Calculated properties

Within r2SCAN, an O atom (bonded to 3 Ga; 3.71 Å from the defect) at an O vacancy holding one H (charge -1; as H on metal; the missing O was bonded to 1 In, 2 Ga and 1 Zn; nearest metals Zn at 2.1 Å, In at 2.2 Å, Ga at 2.2 Å, Ga at 2.8 Å and Zn at 3.1 Å) in a-In–Ga–Zn–O with cation ratio In:Ga:Zn = 1:4:1 (remark: not checked against measurements; a learned potential made the glass; it may ionize in a larger cell; metals trap two of the electrons, and in HSE06 such forms are almost never as stable as charge +1; without the cell's charged background, about 0.2 eV higher per unit of positive charge; with the core hole its sign may differ) is found to have an initial-state O 1s core-level binding energy shift relative to the O average in the defect-free film of -0.15 eV and a change in the atom's initial-state O 1s binding energy on introducing the defect of -0.49 eV. Within r2SCAN, an O atom (bonded to 3 In; 3.72 Å from the defect) at an O vacancy (charge 0; the missing O was bonded to 3 In; nearest metals In at 1.8 Å, In at 1.9 Å, In at 2.4 Å, Zn at 3.0 Å and In at 3.8 Å) in non-crystalline In-Zn oxide of metal composition In:Zn = 5:1 (remark: not checked against measurements; a learned potential made the glass; with the core hole its sign may differ) is found to have an initial-state O 1s core-level binding energy shift relative to the O average in the defect-free film of -0.03 eV and a change in the atom's initial-state O 1s binding energy on introducing the defect of -0.21 eV. An O atom (bonded to 3 In and 1 Ga; 2.48 Å from the defect) at interstitial H (charge -1; as H on metal; nearest metals In at 1.8 Å, Ga at 1.9 Å, Ga at 2.7 Å, Ga at 3.2 Å and In at 3.2 Å) in a-In–Ga–Zn–O with cation ratio In:Ga:Zn = 2:1:1 was studied in r2SCAN (remark: not checked against measurements; a learned potential made the glass; the structure isn't a minimum in HSE06; usually not the lowest form at this charge; includes a lasting rearrangement of the glass; without the cell's charged background, about 0.2 eV higher per unit of positive charge; with the core hole its sign may differ), where its initial-state O 1s core-level binding energy shift relative to the O average in the defect-free film equals 0.05 eV and its change in the atom's initial-state O 1s binding energy on introducing the defect equals -0.23 eV. Within r2SCAN, an O atom (bonded to 2 In, 1 Ga and 1 Zn; 3.37 Å from the defect) at an O vacancy (charge +2; the missing O was bonded to 2 Ga; nearest metals Ga at 1.6 Å, Ga at 2.7 Å, Zn at 2.8 Å, Ga at 3.1 Å and In at 3.5 Å) in a-In–Ga–Zn–O with cation ratio In:Ga:Zn = 1:3:2 (remark: not checked against measurements; a learned potential made the glass; includes a lasting rearrangement of the glass; without the cell's charged background, about 0.2 eV higher per unit of positive charge; with the core hole its sign may differ) is found to have an initial-state O 1s core-level binding energy shift relative to the O average in the defect-free film of 0.08 eV and a change in the atom's initial-state O 1s binding energy on introducing the defect of -0.01 eV. Within r2SCAN, an O atom (bonded to 1 In, 1 Ga and 1 Zn; 2.45 Å from the defect) at an O vacancy holding one H (charge -1; as H on metal; the missing O was bonded to 2 In, 1 Ga and 1 Zn; nearest metals In at 1.8 Å, Zn at 1.9 Å, Ga at 2.3 Å, In at 2.6 Å and Zn at 3.0 Å) in amorphous InGaZnO4 (remark: not checked against measurements; a learned potential made the glass; it may ionize in a larger cell; metals trap two of the electrons, and in HSE06 such forms are almost never as stable as charge +1; without the cell's charged background, about 0.2 eV higher per unit of positive charge; with the core hole its sign may differ) is found to have an initial-state O 1s core-level binding energy shift relative to the O average in the defect-free film of -0.73 eV and a change in the atom's initial-state O 1s binding energy on introducing the defect of -0.13 eV. An O atom (bonded to 3 In and 1 Zn; 3.24 Å from the defect) at an O vacancy (charge +2; the missing O was bonded to 2 In, 1 Ga and 1 Zn; nearest metals In at 2.4 Å, In at 2.5 Å, Ga at 2.6 Å, Zn at 2.9 Å and Zn at 3.0 Å) in a-In–Ga–Zn–O with cation ratio In:Ga:Zn = 3:2:1 was studied in r2SCAN (remark: not checked against measurements; a learned potential made the glass; without the cell's charged background, about 0.2 eV higher per unit of positive charge; with the core hole its sign may differ), where its initial-state O 1s core-level binding energy shift relative to the O average in the defect-free film equals 0.17 eV and its change in the atom's initial-state O 1s binding energy on introducing the defect equals 0.11 eV. An O atom (bonded to 1 In and 2 Ga; 3.39 Å from the defect) at an O vacancy (charge +2; the missing O was bonded to 2 In and 1 Ga; nearest metals In at 2.3 Å, In at 2.4 Å, Ga at 3.3 Å, In at 3.4 Å and In at 3.6 Å) in non-crystalline In-Ga oxide of metal composition In:Ga = 1:1 was studied in r2SCAN (remark: not checked against measurements; a learned potential made the glass; without the cell's charged background, about 0.2 eV higher per unit of positive charge; with the core hole its sign may differ), where its initial-state O 1s core-level binding energy shift relative to the O average in the defect-free film equals -0.12 eV and its change in the atom's initial-state O 1s binding energy on introducing the defect equals -0.14 eV. An O atom (bonded to 2 Ga; to 3 Ga without the defect; 2.69 Å from the defect) at an O vacancy holding two H (charge 0; as two H on metals; the missing O was bonded to 3 Ga; nearest metals Ga at 1.9 Å, Ga at 2.3 Å, Ga at 2.7 Å, Ga at 3.0 Å and Ga at 3.3 Å) in non-crystalline In-Ga oxide of metal composition In:Ga = 1:2 was studied in r2SCAN (remark: not checked against measurements; a learned potential made the glass; includes a lasting rearrangement of the glass; with the core hole its sign may differ), where its initial-state O 1s core-level binding energy shift relative to the O average in the defect-free film equals -0.24 eV and its change in the atom's initial-state O 1s binding energy on introducing the defect equals -0.12 eV. An O atom (bonded to 3 In; to 4 In without the defect; 2.73 Å from the defect) at an O vacancy with one H 3.2 Å away (charge -1; as H on metal; the missing O was bonded to 4 In; the metals nearest to the vacant site are In at 1.8 Å, In at 1.8 Å, In at 2.4 Å, In at 3.8 Å and In at 3.8 Å) in non-crystalline In-Ga oxide of metal composition In:Ga = 3:1 was studied in r2SCAN (remark: not checked against measurements; a learned potential made the glass; metals trap two of the electrons, and in HSE06 such forms are almost never as stable as charge +1; without the cell's charged background, about 0.2 eV higher per unit of positive charge; with the core hole its sign may differ), where its initial-state O 1s core-level binding energy shift relative to the O average in the defect-free film equals -0.98 eV and its change in the atom's initial-state O 1s binding energy on introducing the defect equals -0.53 eV. An O atom (bonded to 3 Ga; 3.59 Å from the defect) at an O vacancy holding one H (charge -1; as H on metal; the missing O was bonded to 3 Ga; nearest metals Ga at 1.5 Å, Ga at 1.5 Å, Ga at 1.8 Å, Ga at 3.3 Å and Ga at 3.5 Å) in non-crystalline Ga-Zn oxide of metal composition Ga:Zn = 5:1 was studied in r2SCAN (remark: not checked against measurements; a learned potential made the glass; metals trap two of the electrons; without the cell's charged background, about 0.2 eV higher per unit of positive charge; with the core hole its sign may differ), where its initial-state O 1s core-level binding energy shift relative to the O average in the defect-free film equals -0.07 eV and its change in the atom's initial-state O 1s binding energy on introducing the defect equals -0.09 eV. An O atom (bonded to 3 In and 1 Zn; 3.04 Å from the defect) at an O vacancy holding two H (charge 0; as two H on metals; the missing O was bonded to 2 In and 2 Zn; nearest metals In at 2.2 Å, In at 2.2 Å, Zn at 2.4 Å, Zn at 3.1 Å and Zn at 3.1 Å) in amorphous In-Ga-Zn oxide (In:Ga:Zn = 2:1:3) was studied in r2SCAN (remark: not checked against measurements; a learned potential made the glass; with the core hole its sign may differ), where its initial-state O 1s core-level binding energy shift relative to the O average in the defect-free film equals -0.11 eV and its change in the atom's initial-state O 1s binding energy on introducing the defect equals -0.05 eV. Within r2SCAN, an O atom (bonded to 3 Ga; 3.57 Å from the defect) at interstitial H (charge -1; as H on metal; nearest metals Ga at 1.7 Å, Ga at 1.8 Å, Ga at 2.6 Å, Ga at 2.9 Å and Ga at 3.2 Å) in amorphous Ga2O3 (remark: not checked against measurements; a learned potential made the glass; usually not the lowest form at this charge; without the cell's charged background, about 0.2 eV higher per unit of positive charge; with the core hole its sign may differ) is found to have an initial-state O 1s core-level binding energy shift relative to the O average in the defect-free film of -0.18 eV and a change in the atom's initial-state O 1s binding energy on introducing the defect of -0.96 eV. Within r2SCAN, an O atom (bonded to 2 In and 2 Zn; 3.26 Å from the defect) at an O vacancy (charge 0; the missing O was bonded to 5 Zn; nearest metals Zn at 1.7 Å, Zn at 1.8 Å, Zn at 2.0 Å, Zn at 2.1 Å and Zn at 2.5 Å) in non-crystalline In-Zn oxide of metal composition In:Zn = 1:2 (remark: not checked against measurements; a learned potential made the glass; it may ionize in a larger cell; with the core hole its sign may differ) is found to have an initial-state O 1s core-level binding energy shift relative to the O average in the defect-free film of -0.16 eV and a change in the atom's initial-state O 1s binding energy on introducing the defect of -0.28 eV. An O atom (bonded to 1 Ga and 2 Zn; to 1 Ga and 3 Zn without the defect; 2.65 Å from the defect) at an O vacancy with one H 3.8 Å away (charge -1; as H on metal; the missing O was bonded to 1 In, 1 Ga and 2 Zn; the metals nearest to the vacant site are Zn at 1.6 Å, In at 1.6 Å, Zn at 2.1 Å, Zn at 2.4 Å and Ga at 2.9 Å) in a-In–Ga–Zn–O with cation ratio In:Ga:Zn = 1:1:4 was studied in r2SCAN (remark: not checked against measurements; a learned potential made the glass; it may ionize in a larger cell; metals trap two of the electrons, and in HSE06 such forms are almost never as stable as charge +1; without the cell's charged background, about 0.2 eV higher per unit of positive charge; with the core hole its sign may differ), where its initial-state O 1s core-level binding energy shift relative to the O average in the defect-free film equals -0.24 eV and its change in the atom's initial-state O 1s binding energy on introducing the defect equals 0.01 eV. An O atom (bonded to 3 In and 1 Zn; 2.62 Å from the defect) at interstitial H (charge +1; as a hydroxyl; nearest metals Zn at 2.4 Å, Zn at 2.4 Å, In at 2.6 Å, Ga at 2.7 Å and In at 2.9 Å) in a-In–Ga–Zn–O with cation ratio In:Ga:Zn = 5:1:6 was studied in r2SCAN (remark: not checked against measurements; a learned potential made the glass; without the cell's charged background, about 0.2 eV higher per unit of positive charge; with the core hole its sign may differ), where its initial-state O 1s core-level binding energy shift relative to the O average in the defect-free film equals 0.19 eV and its change in the atom's initial-state O 1s binding energy on introducing the defect equals 0.00 eV. An O atom (bonded to 1 In, 1 Ga and 1 Zn; 3.58 Å from the defect) at an O vacancy holding one H (charge +1; as H on metal; the missing O was bonded to 2 In, 1 Ga and 1 Zn; nearest metals Ga at 1.9 Å, In at 2.3 Å, Zn at 2.5 Å, In at 2.7 Å and In at 3.9 Å) in a-In–Ga–Zn–O with cation ratio In:Ga:Zn = 4:1:1 was studied in r2SCAN (remark: not checked against measurements; a learned potential made the glass; without the cell's charged background, about 0.2 eV higher per unit of positive charge; with the core hole its sign may differ), where its initial-state O 1s core-level binding energy shift relative to the O average in the defect-free film equals 0.37 eV and its change in the atom's initial-state O 1s binding energy on introducing the defect equals 0.08 eV. Within r2SCAN, an O atom (bonded to 2 Ga and 1 Zn; 3.31 Å from the defect) at an O vacancy (charge +2; the missing O was bonded to 2 Ga and 1 Zn; nearest metals Zn at 2.2 Å, In at 2.5 Å, Ga at 2.7 Å, Ga at 3.0 Å and Zn at 3.2 Å) in a-In–Ga–Zn–O with cation ratio In:Ga:Zn = 2:3:1 (remark: not checked against measurements; a learned potential made the glass; without the cell's charged background, about 0.2 eV higher per unit of positive charge; with the core hole its sign may differ) is found to have an initial-state O 1s core-level binding energy shift relative to the O average in the defect-free film of 0.28 eV and a change in the atom's initial-state O 1s binding energy on introducing the defect of 0.43 eV. An O atom (of a hydroxyl; neighbours Ga at 1.92 Å (which has 3 O), Zn at 2.09 Å (4 O), Zn at 2.11 Å (4 O); H at 0.984 Å; 0.98 Å from the defect) at an O vacancy holding two H (charge +2; as one H on metal and a hydroxyl; the missing O was bonded to 1 Ga and 3 Zn; nearest metals Ga at 1.6 Å, Zn at 2.1 Å, Zn at 2.1 Å, Zn at 2.6 Å and In at 3.4 Å) in a-In–Ga–Zn–O with cation ratio In:Ga:Zn = 1:3:6 was studied in r2SCAN (remark: not checked against measurements; a learned potential made the glass; without the cell's charged background, about 0.2 eV higher per unit of positive charge; with the core hole its sign may differ), where its initial-state O 1s core-level binding energy shift relative to the O average in the defect-free film equals 1.43 eV and its change in the atom's initial-state O 1s binding energy on introducing the defect equals 1.62 eV. Within r2SCAN, an O atom (bonded to 3 In; to 3 In and 1 Zn without the defect; 2.81 Å from the defect) at interstitial H (charge -1; as a hydroxyl; nearest metals Zn at 2.5 Å, Zn at 2.6 Å, Zn at 2.6 Å, In at 2.7 Å and In at 2.8 Å) in non-crystalline In-Zn oxide of metal composition In:Zn = 2:1 (remark: not checked against measurements; a learned potential made the glass; it may ionize in a larger cell; metals trap two of the electrons, and in HSE06 such forms are almost never as stable as charge +1; without the cell's charged background, about 0.2 eV higher per unit of positive charge; with the core hole its sign may differ) is found to have an initial-state O 1s core-level binding energy shift relative to the O average in the defect-free film of -0.10 eV and a change in the atom's initial-state O 1s binding energy on introducing the defect of -0.27 eV. Within r2SCAN, an O atom (bonded to 1 In and 2 Ga; 2.61 Å from the defect) at interstitial H (charge -1; as a hydroxyl; nearest metals Ga at 2.4 Å, In at 2.6 Å, Ga at 2.6 Å, Ga at 2.9 Å and In at 3.2 Å) in non-crystalline In-Ga oxide of metal composition In:Ga = 1:5 (remark: not checked against measurements; a learned potential made the glass; metals trap two of the electrons, and in HSE06 such forms are almost never as stable as charge +1; includes a lasting rearrangement of the glass; without the cell's charged background, about 0.2 eV higher per unit of positive charge; with the core hole its sign may differ) is found to have an initial-state O 1s core-level binding energy shift relative to the O average in the defect-free film of 0.09 eV and a change in the atom's initial-state O 1s binding energy on introducing the defect of 0.05 eV. An O atom (bonded to 1 Ga and 2 Zn; 2.54 Å from the defect) at an O vacancy with one H 2.2 Å away (charge -1; as H on metal; the missing O was bonded to 2 Ga and 2 Zn; the metals nearest to the vacant site are Ga at 1.4 Å, Ga at 1.6 Å, Zn at 2.1 Å, Zn at 2.6 Å and Zn at 2.7 Å) in non-crystalline Ga-Zn oxide of metal composition Ga:Zn = 1:1 was studied in r2SCAN (remark: not checked against measurements; a learned potential made the glass; metals trap two of the electrons; without the cell's charged background, about 0.2 eV higher per unit of positive charge; with the core hole its sign may differ), where its initial-state O 1s core-level binding energy shift relative to the O average in the defect-free film equals -0.21 eV and its change in the atom's initial-state O 1s binding energy on introducing the defect equals -0.08 eV. An O atom (of a hydroxyl; neighbours Ga at 1.90 Å (which has 4 O), Zn at 2.04 Å (4 O), Zn at 2.26 Å (5 O); H at 1.011 Å; 1.01 Å from the defect) at interstitial H (charge +1; as a hydroxyl; nearest metals Zn at 2.3 Å, Zn at 2.5 Å, Ga at 2.6 Å, Zn at 2.8 Å and Zn at 2.9 Å) in non-crystalline Ga-Zn oxide of metal composition Ga:Zn = 1:2 was studied in r2SCAN (remark: not checked against measurements; a learned potential made the glass; without the cell's charged background, about 0.2 eV higher per unit of positive charge; with the core hole its sign may differ), where its initial-state O 1s core-level binding energy shift relative to the O average in the defect-free film equals 0.66 eV and its change in the atom's initial-state O 1s binding energy on introducing the defect equals 1.07 eV. Within r2SCAN, an O atom (bonded to 4 In; to 3 In without the defect; 2.37 Å from the defect) at interstitial H (charge -1; as H on metal; nearest metals In at 1.8 Å, In at 2.0 Å, In at 2.9 Å, In at 3.1 Å and In at 3.1 Å) in amorphous In2O3 (remark: not checked against measurements; a learned potential made the glass; usually not the lowest form at this charge; includes a lasting rearrangement of the glass; without the cell's charged background, about 0.2 eV higher per unit of positive charge; with the core hole its sign may differ) is found to have an initial-state O 1s core-level binding energy shift relative to the O average in the defect-free film of 0.04 eV and a change in the atom's initial-state O 1s binding energy on introducing the defect of 0.27 eV. An O atom (bonded to 2 In and 2 Zn; 3.37 Å from the defect) at an O vacancy holding one H (charge -1; as H on metal; the missing O was bonded to 1 In, 1 Ga and 1 Zn; nearest metals Zn at 1.5 Å, In at 2.1 Å, Ga at 2.5 Å, Zn at 3.3 Å and Zn at 3.4 Å) in a-In–Ga–Zn–O with cation ratio In:Ga:Zn = 5:1:3 was studied in r2SCAN (remark: not checked against measurements; a learned potential made the glass; it may ionize in a larger cell; metals trap two of the electrons, and in HSE06 such forms are almost never as stable as charge +1; without the cell's charged background, about 0.2 eV higher per unit of positive charge; with the core hole its sign may differ), where its initial-state O 1s core-level binding energy shift relative to the O average in the defect-free film equals -0.38 eV and its change in the atom's initial-state O 1s binding energy on introducing the defect equals -0.60 eV. Within r2SCAN, an O atom (bonded to 3 Zn; to 4 Zn without the defect; 2.51 Å from the defect) at interstitial H (charge +1; as a hydroxyl; nearest metals Zn at 2.4 Å, Zn at 2.4 Å, Zn at 2.6 Å, Zn at 2.6 Å and In at 2.7 Å) in non-crystalline In-Zn oxide of metal composition In:Zn = 1:5 (remark: not checked against measurements; a learned potential made the glass; without the cell's charged background, about 0.2 eV higher per unit of positive charge; with the core hole its sign may differ) is found to have an initial-state O 1s core-level binding energy shift relative to the O average in the defect-free film of -0.57 eV and a change in the atom's initial-state O 1s binding energy on introducing the defect of 0.05 eV. Within r2SCAN, an O atom (bonded to 2 Ga and 1 Zn; 3.60 Å from the defect) at interstitial H (charge -1; as a hydroxyl; nearest metals Ga at 2.4 Å, Zn at 2.4 Å, Zn at 2.5 Å, Ga at 3.0 Å and Ga at 3.4 Å) in amorphous Ga-Zn oxide (Ga:Zn = 2:1) (remark: not checked against measurements; a learned potential made the glass; metals trap two of the electrons; includes a lasting rearrangement of the glass; without the cell's charged background, about 0.2 eV higher per unit of positive charge; with the core hole its sign may differ) is found to have an initial-state O 1s core-level binding energy shift relative to the O average in the defect-free film of 0.04 eV and a change in the atom's initial-state O 1s binding energy on introducing the defect of -0.26 eV. An O atom (bonded to 2 In, 1 Ga and 1 Zn; to 1 In, 1 Ga and 1 Zn without the defect; 2.54 Å from the defect) at interstitial H (charge -1; as H on metal; nearest metals Zn at 1.7 Å, Zn at 1.8 Å, In at 3.0 Å, Ga at 3.0 Å and In at 3.2 Å) in a-In–Ga–Zn–O with cation ratio In:Ga:Zn = 2:1:2 was studied in r2SCAN (remark: not checked against measurements; a learned potential made the glass; usually not the lowest form at this charge; without the cell's charged background, about 0.2 eV higher per unit of positive charge; with the core hole its sign may differ), where its initial-state O 1s core-level binding energy shift relative to the O average in the defect-free film equals -0.05 eV and its change in the atom's initial-state O 1s binding energy on introducing the defect equals 0.01 eV. Within r2SCAN, an O atom (neighbours Ga at 1.86 Å (which has 4 O), Ga at 2.09 Å (4 O), In at 2.17 Å (6 O), In at 2.33 Å (6 O); 2.36 Å from the defect) at an O vacancy (charge 0; the missing O was bonded to 1 In and 2 Ga; nearest metals In at 1.5 Å, Ga at 1.6 Å, Ga at 2.4 Å, Zn at 2.7 Å and In at 3.4 Å) in amorphous In-Ga-Zn oxide (In:Ga:Zn = 3:1:1) (remark: not checked against measurements; a learned potential made the glass; with the core hole its sign may differ) is found to have an initial-state O 1s core-level binding energy shift relative to the O average in the defect-free film of 0.57 eV and a change in the atom's initial-state O 1s binding energy on introducing the defect of 0.37 eV. An O atom (bonded to 2 Ga and 1 Zn; 3.81 Å from the defect) at an O vacancy holding one H (charge +1; as H on metal; the missing O was bonded to 1 In and 2 Zn; nearest metals Zn at 1.9 Å, Zn at 1.9 Å, In at 2.8 Å, Ga at 3.2 Å and Ga at 3.4 Å) in a-In–Ga–Zn–O with cation ratio In:Ga:Zn = 1:1:2 was studied in r2SCAN (remark: not checked against measurements; a learned potential made the glass; without the cell's charged background, about 0.2 eV higher per unit of positive charge; with the core hole its sign may differ), where its initial-state O 1s core-level binding energy shift relative to the O average in the defect-free film equals 0.62 eV and its change in the atom's initial-state O 1s binding energy on introducing the defect equals 0.05 eV.